According to DFT-PBEsol, Au2MgY [Fm-3m, cubic] has a N(E) within ~0.2 eV of E_F of 0.534 states/eV per atom, a mean Fermi speed of 7.262 10⁵ m/s, a Voigt–Reuss–Hill shear modulus of 21.09 GPa, an E_Hill of 58.93 GPa, an elastic stiffness coefficient c11 of 123.9 GPa and an elastic stiffness coefficient c12 of 81.05 GPa.
At the DFT-HSE06 level, AlIn3Se4 [Pm-3m, cubic] shows a N(E) within ~0.2 eV of E_F of 0.394 states/eV per atom.
At the rev-vdW-DF2 level, C2MoSiTa2 [I4mm, tetragonal] shows a N(E) within ~0.2 eV of E_F of 0.485 states/eV per atom.
At the DFT-r2SCAN level, Zr2MnVPt4 [Cmmm] shows a N(E) within ~0.2 eV of E_F of 0.586 states/eV per atom, a spin polarization near the Fermi level of 7.18 % and a max. atomic spin moment m_s of 4.120 μB.
According to SCAN+rVV10, Rh2Ru [Immm, orthorhombic] has a N(E) within ~0.2 eV of E_F of 0.859 states/eV per atom and a mean Fermi speed of 5.315 10⁵ m/s.
At the DFT-PBEsol level, As2BaCu [Cmcm, orthorhombic] (-1.5% biaxial strain in the (001) plane, other dimensions held) shows a N(E) within ~0.2 eV of E_F of 0.326 states/eV per atom, an energy relative to the unstrained structure of 5.055 meV/atom and an average in-plane stress (σ_xx + σ_yy)/2 (tensile > 0) of -2.543 GPa.
According to DFT-PBEsol, CrPd4 [I4/m, tetragonal] (remark: not the ground state) has a N(E) within ~0.2 eV of E_F of 1.290 states/eV per atom, a spin polarization near the Fermi level of 57.99 %, a Voigt–Reuss–Hill shear modulus of 62.74 GPa, an E_Hill of 169.3 GPa, an elastic stiffness coefficient c11 of 259.1 GPa and an elastic stiffness coefficient c12 of 141.5 GPa.
At the MS-B86bl level, AgCuGe2La2 [P-6m2, hexagonal] shows a N(E) within ~0.2 eV of E_F of 0.352 states/eV per atom.
According to DFT-HSE06, body-centered cubic Li (+1.2% uniaxial strain along [001]) has a N(E) within ~0.2 eV of E_F of 0.400 states/eV per atom, a mean Fermi speed of 10.15 10⁵ m/s, an energy relative to the unstrained structure of -0.118 meV/atom and a uniaxial stress σ (positive in tension) of -0.033 GPa.
According to LAK, GeSi3 [R-3] (+1% biaxial strain in the (0001) plane) has a N(E) within ~0.2 eV of E_F of 0.034 states/eV per atom.
According to DFT-r2SCAN, In4NAs2P [R3m] has a N(E) within ~0.2 eV of E_F of 0.083 states/eV per atom.
According to HISS, AgLaTe [P4/nmm, tetragonal] has a N(E) within ~0.2 eV of E_F of 0.219 states/eV per atom.